Task: estimate the PET-OMat-S (machine-learned potential) result for SrPt2B2 in Fddd, #70.
Answer: formation energy -0.50 eV atom⁻¹